Simulation summary

Zn6S3SeTe2 in Cm, neutral Zn vacancy (site 6 of 6), 24-atom cell, from the pure elements by PBEsol (remark: doubtful: it relaxed to a cell whose proportions differ from the given one's by over 8%) => formation enthalpy 2.37 eV
monoclinic VTi2C2 in C2/m, Vac_C⁰ center (next to 5 Ti and 1 V), supercell size: 30 atoms, reference: pure elements by PET-OMat-S (machine-learned potential) => formation enthalpy 1.94 eV
cubic ZnNiCoTi in F-43m, Ti_Co⁰ center, supercell size: 32 atoms, reference: pure elements by PBEsol => formation enthalpy 1.29 eV
orthorhombic SnNiMg14 in Amm2, V_Mg⁰ center (site 1 of 7), supercell size: 32 atoms, reference: pure elements by TPSS (remark: doubtful: it includes the strain energy of another functional's geometry) => formation enthalpy 0.90 eV
trigonal Mo2Ag6O7F3Cl in P3m1, V_O⁰ center (site 1 of 3), supercell size: 38 atoms, reference: pure elements by r2SCAN (remark: doubtful: it includes the strain energy of another functional's geometry) => formation enthalpy 3.07 eV
cubic Zn4NbTi in F-43m, V_Zn⁰ center, supercell size: 24 atoms, reference: pure elements by HSE06 (remark: doubtful: it includes the strain energy of another functional's geometry) => formation enthalpy 1.69 eV
hexagonal GaZr4N3 in P63/mmc, V_Zr⁰ center (3-fold site), supercell size: 48 atoms, reference: pure elements by r2SCAN => formation enthalpy 3.51 eV
orthorhombic ZnAg2Ca3 in Cmmm, H_i⁰ center, supercell size: 24 atoms, reference: pure elements by PBEsol => formation enthalpy -0.41 eV
MoW2Ta2S10, V_S⁰ center (next to 1 Ta and 2 W) in a sheet, supercell size: 30 atoms, reference: pure elements by PBEsol => formation enthalpy 3.21 eV
tetragonal Au2CaSr2 in P4/mbm, V_Au⁰ center, supercell size: 40 atoms, reference: pure elements by MACE-MPA-0 (machine-learned potential) => formation enthalpy 1.68 eV
monoclinic Lu2GeSiO7 in Cm, V_O⁰ center (site 3 of 5), supercell size: 33 atoms, reference: pure elements by PBEsol => formation enthalpy 4.23 eV
Ti3RuPd4 in P4/mmm, neutral O interstitial, 32-atom cell, from the pure elements by r2SCAN => formation enthalpy -2.04 eV
tetragonal Y8Ca in I4/mmm, C_i⁰ center, 27-atom host supercell, Y-rich regime by PBEsol => formation enthalpy -0.64 eV
hexagonal ordered MoAs0.5P0.5 in P-6m2, Mo_As⁰ center, supercell size: 36 atoms, reference: pure elements by PET-MAD-S 1.6 (machine-learned potential) => formation enthalpy 3.33 eV
LaPt3Cu2 in P6/mmm, neutral Pt interstitial, 36-atom cell, from the pure elements by SevenNet-l3i5 (machine-learned potential) => formation enthalpy 0.96 eV
tetragonal AgY2Ge2 in P4/mbm, Ag_Y⁰ center, supercell size: 30 atoms, reference: pure elements by r2SCAN (remark: doubtful) => formation enthalpy 3.18 eV